Simulation summary

With HSE06 ΔSCF on r2SCAN+rVV10 geometries, we obtain for an F atom (in F5Mo; bonded to Mo; accepting 2 H bonds from O) of reacted MoF6 (split into F5MoO (with O from the slab, with no bond to the surface) and F (on Al)) on Al2O3 (amorphous, 7.2 surface OH per nm²) (coverage 0.90 per nm²) (remark: its lab check passed, but had no case like this; one small patch, and a learned potential made the glass; the surface is metastable, as it has a lower form; includes a rearrangement of the slab; other products may be lower) a F 1s binding energy (referenced to the vacuum level of the adsorbate-free surface, calibrated to one measured line) of 689.69 eV.